| formula | symmetry | functional | result |
|---|---|---|---|
| Ta2MoSeS5 | Cm | r2SCAN+rVV10 | average Bader volume per Ta atom 12.5 Å³; average Bader volume per Mo atom 13.3 Å³; average Bader volume per Se atom 24.6 Å³; average Bader volume per S atom 22.4 Å³ |
| La2Zn2Al | Cmmm | r²SCAN | theoretical Eg 0.0 eV |
| YZn9Al2 | I41/amd | r²SCAN | theoretical Eg 0.0 eV |
| MnCaKCl₆ | C2/c | r2SCAN+U+rVV10 | average spin moment per Mn atom including induced moments 4 μ_B |
| Cr₂CuCaBa₂F₁₄ | C2/c | r2SCAN+U | m(Cu) -0.80 μ_B; m(Cr) 2.38 μ_B |
| Mg2PdCuGe2 | Ibam | r²SCAN | unscreened free-electron (Drude) plasma energy 5.39 eV; smallest principal value of unscreened ħω_p 4.89 eV; energy of the lowest plasmon mode 2.48 eV; spectral width of the transmission window above the plasmon 0.00 eV; localised surface plasmon Q factor (−ε1/ε2) for 633 nm light 1.1; solar-weighted absorptance of an optically thick sample 36 % |
| TaLi₇O₆ | R3 | r2SCAN shifted to the HSE06 gap | absorption threshold for vertical transitions at α = 1 μm⁻¹ 6.37 eV; theoretical absorption onset relative to the band gap 0.24 eV; absorption threshold for vertical transitions at α = 10 μm⁻¹ 6.44 eV; direct contribution to the absorption coefficient at 589 nm 0.00 per μm; theoretical maximum power conversion efficiency of a 0.5 μm thick solar cell from direct absorption 0.0 % |
| TiRa₃S₅ | I4/mcm | r2SCAN+rVV10 | Vzz(Ti) -1.17 ×10²¹ V/m²; asymmetry parameter of the electric field gradient at Ti 0.00; Ti quadrupolar coupling constant CQ (absolute value) 7.00 MHz; highest-frequency Ti NQR line 1.50 MHz |
| HfRuGe | P-62m | r²SCAN | Ru–Ge nearest-neighbor distance 2.49 Å; Hf–Ge nearest-neighbor distance 2.75 Å |
| SrHf2F11 | Ibam | r²SCAN | plasma frequency 0.45 eV; rms Fermi velocity ⟨v_F²⟩^(1/2) 0.38 ×10⁵ m/s; λ × ρ0 102 ×10⁻¹⁶ Ω m²; smallest principal plasma frequency 0.33 eV; highest plasma frequency ωp in any direction 0.58 eV; resistivity–mean free path product along the best axis 70.5 ×10⁻¹⁶ Ω m² |
| La₃Sb₂P | Fddd | r2SCAN+rVV10 | Vzz(P) 0.27 ×10²¹ V/m²; asymmetry parameter of the electric field gradient at P 0.81 |
| CaAlH5 | P21/c | r²SCAN | bulk modulus B 47 GPa |
| GaK₂CsSb₂ | Ibam | r2SCAN+rVV10 | average volume per atom 40 Å3/atom |
| Nb2W3 | I4/mmm | r²SCAN | Re εr at 633 nm wavelength -2.9; imaginary permittivity ε″ at 633 nm 25 |
| In₂CuTi | P4/mmm | r²SCAN | ΔHf -0.1 eV atom⁻¹ |
| SrZnSe₂O₆ | P2₁/c | r²SCAN | Pugh's ductility index (B/G) 1.72; longitudinal wave velocity 3.63 km s⁻¹; shear sound velocity 2.08 km s⁻¹; mean sound velocity vm 2.31 km s⁻¹; Debye temperature θD 274 K; minimum lattice thermal conductivity 0.69 W/m·K |